r2SCAN predicts that CoSi2 [Fm-3m] (fluorite-type structure, in uniaxial strain normal to (111), lateral lattice held) (remark: not checked against measurements; approximate; only a few wavevectors were tested) has a Cauchy stress at the first lattice instability (soft-phonon type) of 35.5 GPa and an engineering strain at which the crystal first becomes unstable in tension of 24.6 %.
r2SCAN predicts that RuAl [Pm-3m] (under a constant hydrostatic pressure of 8 GPa, in tension along [111], other stresses relaxed, stress and strain counted from the hydrostatic state) (remark: not checked against measurements; run without spin, though a magnetic state lies lower at the highest stress; approximate; only a few wavevectors were tested) has a Cauchy stress at the first lattice instability (soft-phonon type) of 27.2 GPa and an engineering strain at which the crystal first becomes unstable in tension of 13.9 %.
r2SCAN gives moly disilicide [I4/mmm, tetragonal] (C11b structure, uniaxial tension along [001], all other stress components relaxed) (remark: not checked against measurements; approximate; only a few wavevectors were tested) a Cauchy stress at the first lattice instability (soft-phonon type) of 31.8 GPa and an engineering strain at which the crystal first becomes unstable in tension of 9.9 %.
r2SCAN gives copper [Fm3̄m, cubic] (under uniaxial compression along [110], all other stress components relaxed) (remark: not checked against measurements; approximate; only a few wavevectors were tested) an elastic-instability-limited theoretical strength (true stress) of 16.2 GPa and a compressive ε_eng at instability onset of 6.2 %.